Ta3BiN4O4 (space group Cm) | DFT-PBEsol (remark: doubtful) | m_h* (harmonic average over directions): 1.299 mₑ
Ba3Al2HfO8 (space group Cm) | PBE+U | m_h* (harmonic average over directions): 1.838 mₑ
cubic PbHfO3 (space group Pm-3m) | DFT-PBE (remark: doubtful) | m_h* (harmonic average over directions): 1.563 mₑ
MgSiO3 (space group Ibam) | PBE+D4+U | m_h* (harmonic average over directions): 2.198 mₑ